Calculated properties

Formula	Symmetry	Case	Theory	Remark	Result	experimental value
K2CN2	C2/m	-	PBEsol	-	energy of formation -0.53 eV per atom	-
GeSn	P-3m1, trigonal	P = 4 GPa	vdW-DF3-opt1	without LO-TO splitting	top optical phonon 251 cm⁻¹	-
CaO2	Pa-3, cubic	-	HSE06	-	volume 13.3 Å³ per atom	-
Al2Fe3Ga	P4/mmm, tetragonal	-	vdW-DF-cx	-	density of states within about 0.2 eV of the Fermi level 1.109 states/eV per atom; spin polarisation near the Fermi level -72.13 %; largest spin moment on one atom 0.809 μB	-
B2Y	I4/mmm, tetragonal	fixed YC2 cell	HSE03	-	density of states within about 0.2 eV of the Fermi level 0.405 states/eV per atom; mean Fermi velocity 6.670 10⁵ m/s	-
MoN2Zn	P63/mmc, hexagonal	under biaxial strain of -0.75% in the (10-10) plane	PBEsol	-	energy relative to the unstrained cell 1.845 meV/atom; mean in-plane stress, positive in tension -4.137 GPa	-
MgPb2Se5Sn2	Imm2, orthorhombic	-	r2SCAN	doubtful: the gap is so narrow that the bands may be inverted	hole mass (harmonic mean over directions) 0.207 m_e	-
BCl	P42/nmc, tetragonal	-	DD-RSH-CAM	-	computed smallest direct gap 6.324 eV	-
Ir2Pb3Sn	Pn-3m, cubic	-	PBEsol	-	bulk modulus 107 GPa	-
BCaN2Na	I-4m2, tetragonal	-	N12	-	computed band gap 2.21 eV	-
MgAg2SiSe4	I-4	-	r2SCAN	-	lowest optical phonon at the zone centre (negative if imaginary) 21.63 cm⁻¹; lattice thermal conductivity across the c axis at 300 K 0.582 W/(m K)	-
Ca3MgN4Rh4	I-42m, tetragonal	-	r2SCAN	-	volume 15.2 Å³ per atom	-
BiNaS2	R-3m, rhombohedral	fixed CuBiS2 cell	PBEsol	without LO-TO splitting	top optical phonon 527 cm⁻¹	-
rhombohedral graphite (C)	R-3m, rhombohedral	-	r2SCAN+rVV10	without LO-TO splitting	top optical phonon 1594 cm⁻¹	C (diamond, Fd-3m): highest zone-centre phonon = 1332 cm⁻¹ (single crystal, Raman)
La3S3Se2TeTl3	Cm, monoclinic	-	r2SCAN+rVV10	-	volume 31.2 Å³ per atom	-
Si4C3Ge	Pmm2	-1% biaxial strain in the (001) plane	MS-B86bl	doubtful	energy relative to the unstrained cell 2.528 meV/atom	-
GePbSi8	R3m, rhombohedral	-	HSE06	doubtful: it includes the strain energy of another functional's geometry	energy of formation 0.16 eV per atom	-
AgAuGe2Se2S4	Cm	-	rVV10	-	mean distance from Ag to its 4 nearest neighbours 2.619 Å; mean distance from Au to its 4 nearest neighbours 2.533 Å	-
BaRuTe	P-6m2, hexagonal	-	HSE06	doubtful: it includes the strain energy of another functional's geometry	energy of formation -0.47 eV per atom	-
AlInN2	P-4m2, tetragonal	uniaxial [100] strain of +3%	r2SCAN	-	lowest optical phonon at the zone centre (negative if imaginary) 213.4 cm⁻¹; mean electronic relative permittivity 5.734; long-wavelength refractive index (mean over directions) 2.395	-
AuCsH3	I4/mmm, tetragonal	-	PBEsol	-	static permittivity 9.0	-
Nb5V	Cmmm, orthorhombic	P = 7.5 GPa	vdW-DF-cx	-	density of states within about 0.2 eV of the Fermi level 1.535 states/eV per atom	-
Ag4CoFePd6	I4/mmm, tetragonal	-	HSE12	not the ground state	computed band gap 0.00 eV	-
Ge3Y	Pm-3m, cubic	-	PET-OMAD-S (machine-learned potential)	without LO-TO splitting	top optical phonon 197 cm⁻¹	-